TiMoS2Se2 [P3m1], neutral S vacancy (next to 3 Ti), 24-atom cell
functional: LDA
density of states within about 0.4 eV of the Fermi level: 0.293 states/eV per atom

Bi3Pd4Ba2As [I4mm, No. 107]
functional: r2SCAN
density of states within about 0.4 eV of the Fermi level: 0.514 states/eV per atom

Ti2ZrHfN4 [C2/m, No. 12], neutral point defect Vac_Hf, 32-atom supercell
functional: r2SCAN+SOC
density of states within about 0.4 eV of the Fermi level: 0.313 states/eV per atom

Al4Ni3Pt [R3, No. 146], point defect Ga_Al (next to 6 Al, 6 Ni and 1 Pt), doped with 12.5% gallium
functional: PW91
remark: doubtful
density of states within about 0.4 eV of the Fermi level: 0.263 states/eV per atom

MoWTa [I4mm, No. 107]
functional: PBEsol
density of states within about 0.4 eV of the Fermi level: 0.425 states/eV per atom

MoSiC2 [P3m1], N substituting for C (next to 4 Mo), 1 in 16
functional: LDA
density of states within about 0.4 eV of the Fermi level: 0.363 states/eV per atom

WMo3SeTe7 [Pm]
functional: rev-vdW-DF2
density of states within about 0.4 eV of the Fermi level: 0.341 states/eV per atom

InZr2C MAX phase, neutral point defect Zr_In, 32-atom supercell
functional: r2SCAN
density of states within about 0.4 eV of the Fermi level: 0.431 states/eV per atom

PdPtSi2 [P2_1/m, No. 11], point defect Ge_Si (site 1 of 2), 1 in every 16, with -3% equibiaxial strain parallel to (010) in the ordered crystal's frame
functional: PBEsol
density of states within about 0.4 eV of the Fermi level: 0.230 states/eV per atom

Fe2As [P4/nmm]
functional: r2SCAN
density of states within about 0.4 eV of the Fermi level: 0.581 states/eV per atom
spin polarisation near the Fermi level: -35.97 %
largest spin moment on one atom: 2.930 μB
observed: ordered moment 2.05 μB (Cu2Sb type, for Fe, M(II) site)

Mo4WC5 [Amm2, No. 38], neutral point defect Vac_C (site 1 of 3), 30-atom supercell
functional: optB88-vdW
density of states within about 0.4 eV of the Fermi level: 0.288 states/eV per atom

Hf2Ta2CN3 [P-6m2, No. 187], point defect W_Hf, site fraction 1/8
functional: PBE
density of states within about 0.4 eV of the Fermi level: 0.325 states/eV per atom

Ga3AsSb2 [P3m1, No. 156], point defect Sn_Sb (site 1 of 2), +3% biaxial strain in the (0001) plane (cubic {111}), 1 in 8 substituted
functional: r2SCAN
density of states within about 0.4 eV of the Fermi level: 0.137 states/eV per atom

MoTiSe4 [P-6m2, No. 187], neutral point defect Vac_Ti, 24-atom supercell
functional: PBE+D3(BJ)
remark: doubtful
density of states within about 0.4 eV of the Fermi level: 0.277 states/eV per atom

Cu3AgPt [R3m, No. 160], neutral point defect Pt_Ag, 35-atom supercell
functional: PBE
density of states within about 0.4 eV of the Fermi level: 0.374 states/eV per atom

Sn2Te3Se [Cm, No. 8]
functional: PBE+D3(BJ)
density of states within about 0.4 eV of the Fermi level: 0.513 states/eV per atom